Calculations on a dilute In impurity in Ga2Nb3 [P4/mbm] with DFT-r2SCAN yield a heat of solution of indium on the gallium sublattice of 0.62 eV, an E_sol(In_Ga) at the solubility limit of 0.88 eV, a ΔV per In-for-Ga substitution of 7.6 Å^3 and an In–vacancy binding energy for In on the Ga site of 0.37 eV.